Simulation summary

According to r2SCAN+rVV10, CsHgSbS3 (Cmc21) has a magnetization M of 0.00 μB per atom.
At the DFT (PBE) level, ScIr3B4 (P63/m) shows a magnetization M of 0.00 μB per atom.
According to r2SCAN+D4, orthorhombic AgBiSCl2 (Cmcm) has a magnetization M of 0.00 μB per atom.
At the r2SCAN meta-GGA level, tetragonal GeReO4 (I4_1md) shows a magnetization M of 0.00 μB per atom.
At the r2SCAN+U+rVV10 level, monoclinic Fe2O3 (C2/m) shows a magnetization M of 0.00 μB per atom. Experimentally, Fe2O3 (maghemite) has a saturation moment per atom of 0.472 μB (powder).
According to DFT (PBE), rhombohedral CsBiS2 (R-3m) has a magnetization M of 0.00 μB per atom.
According to r2SCAN meta-GGA, 3R-CuGaO2 has a magnetization M of 0.00 μB per atom.
At the r2SCAN meta-GGA level, monoclinic K2Ag2F9 (C2/m) (remark: the magnetic order is undecided) shows a magnetization M of 0.00 μB per atom.
At the r2SCAN meta-GGA level, rhombohedral Ra2BaTeO6 (R-3) shows a magnetization M of 0.00 μB per atom.
At the r2SCAN meta-GGA level, TaN (I4/mcm) shows a magnetization M of 0.00 μB per atom.
At the r2SCAN meta-GGA level, monoclinic KMgBr3 (Pm) shows a magnetization M of 0.00 μB per atom.
At the r2SCAN+D4 level, Al2(CN2)3 (C2/m) shows a magnetization M of 0.00 μB per atom.